First-principles data

formula  space group  theory  product of resistivity and electron mean free path, averaged over directions [10⁻¹⁶ Ω m²]  (ρλ)_ab [10⁻¹⁶ Ω m²]  c-axis resistivity scaling figure of merit (ρ_0λ) [10⁻¹⁶ Ω m²]  Poisson's ratio (Voigt–Reuss–Hill average)  v_L (polycrystal) [km s⁻¹]  transverse wave speed c_T in a polycrystalline solid [km s⁻¹]
ZrInSeS  #160  DFT-PBEsol  19.54  15.19  45.78  0.270  3.566  2.002
BaCuInSn  #160  DFT-PBEsol  25.59  20.41  51.96  0.282  3.436  1.893